## H-terminated Si(100)-(2×1) (one H per dimer atom), band of the skeletal bend at N bonded to two C and Hf (mixed with the skeletal bend at Hf bonded to five C, two N and Si; motion of the slab's own bonds; 2 modes per cell) at the reacting site after the step Si-H* + HfCp(NMe2)3 → Si-Hf(C5H5)(NMe2)2* + HNMe2, simulation cell of 1.2 nm²
r2SCAN+rVV10 results
remark: the product may have lower forms; less sure, as it couples to atoms that were held
harmonic wavenumber of the band's lowest mode: 312 cm-1
harmonic wavenumber of the band's highest mode: 341 cm-1